Calculated properties

## full-Heusler Fe2TaGa
DFT-r2SCAN results
interband contribution to ε2 at 0.5 eV: 56
interband contribution to ε2 at 0.75 eV: 30
interband contribution to ε2 at 1 eV: 29
interband contribution to ε2 at 1.25 eV: 28
interband contribution to ε2 at 1.5 eV: 21
interband contribution to ε2 at 2 eV: 17

## orthorhombic Y2CuZn2 [Immm]
DFT-r2SCAN results
interband contribution to ε2 at 3 eV: 4.9
interband contribution to ε2 at 5 eV: 5.5